{"formula": "rearranged NH2/NH-functionalized a-Si3N4 surface", "case": "recoil ejection of Si from the surface, kick along the outward normal to the Si atom, which has 4 Si-N bonds to the surface and lies 3.29 Å below the highest atom, 1.16 nm² cell at 0 K", "xc": "r2SCAN molecular dynamics", "remark": "not checked against measurements; a learned potential made the glass", "estimated residual outward kinetic energy of Si after escape, for a recoil energy of 19.35 eV [eV]": 1.00, "estimated residual outward kinetic energy of Si after escape, for a recoil energy of 20.96 eV [eV]": 2.75}